First-principles data

| Formula | Space group | Theory | Remark | ω_max(Γ) [1/cm] |
|---|---|---|---|---|
| CoCuGe | P-62m, hexagonal | PET-OMat-S (machine-learned potential) | without LO-TO splitting | 285 |
| RhPd3Cu4 | I4/mmm | MACE-MPA-0 (machine-learned potential) | without LO-TO splitting | 207 |
| Cu3LiNa2C6 | R32, rhombohedral | PET-OMat-S+D3(BJ) (machine-learned potential) | without LO-TO splitting | 1974 |
| ordered SnS0.75Te0.25 | Cmmm, orthorhombic | PET-MAD-S 1.6 (machine-learned potential) | without LO-TO splitting | 184 |
| CdCuMn2 | F-43m, cubic | PET-OMat-S (machine-learned potential) | without LO-TO splitting | 202 |
| PtNi4Co3 | P2/m, monoclinic | EAM (force field) | without LO-TO splitting | 306 |
| AuCuCs2Cl6 | I4/mmm, tetragonal | MACE-MPA-0 (machine-learned potential) | without LO-TO splitting | 381 |
| BiCu3S4 | P-43m, cubic | MACE-MPA-0 (machine-learned potential) | without LO-TO splitting | 261 |
| GaLaB2O6 | R-3, rhombohedral | SevenNet-0 (machine-learned potential) | without LO-TO splitting | 1200 |
| ScY2La3O9 | P3m1, trigonal | MACE-MPA-0+D3(BJ) (machine-learned potential) | without LO-TO splitting | 584 |
| Co3PtSi8 | Cmmm, orthorhombic | SevenNet-0 (machine-learned potential) | without LO-TO splitting | 389 |
| Cu5W | P-62m, hexagonal | EAM (force field) | without LO-TO splitting | 255 |
| TaNbIr10 | C2/m | GGA-PBEsol | without LO-TO splitting | 227 |
| Y2Cu4Pb5 | I4/mmm | GGA-PBEsol | without LO-TO splitting | 183 |
| PbAgTeF | P4/nmm, tetragonal | r²SCAN | without LO-TO splitting | 231 |
| Fe3CoMn2 | Cmmm, orthorhombic | SevenNet-l3i5 (machine-learned potential) | without LO-TO splitting | 319 |